r2SCAN+U run on CeRbSi₂O₆ in No. 15 finished: separation of the two highest valence bands in the VBM spin channel = 0.00 eV, separation of the valence-band edges of the two spin channels = 2.78 eV
r2SCAN meta-GGA run on Al₂Pd₃Zr in No. 123 finished: Zr 4d electron count per atom (filled states) = 3.0, centroid of the occupied Zr 4d PDOS (E_F = 0) = -1.91 eV, Pd 4d electron count per atom (filled states) = 9.3, centroid of the occupied Pd 4d PDOS (E_F = 0) = -4.03 eV, Al 3p electron count per atom (filled states) = 2.2, centroid of the occupied Al 3p PDOS (E_F = 0) = -4.24 eV
r2SCAN meta-GGA run on V₅TaC₃ in No. 12 finished: ρλ figure of merit along the worst transport axis = 13.8 ×10⁻¹⁶ Ω m²
r2SCAN meta-GGA run on Ruddlesden–Popper Nb₂SrLi₂O₇ in No. 139 finished: electric field gradient V_zz at Li = 0.22 ×10²¹ V/m², asymmetry parameter η of the Li EFG tensor = 0.00, Li NQCC (absolute value) = 0.213 MHz, maximum lithium nuclear quadrupole resonance (NQR) frequency = 0.107 MHz, electric field gradient V_zz at Sr = 0.35 ×10²¹ V/m², asymmetry parameter η of the Sr EFG tensor = 0.00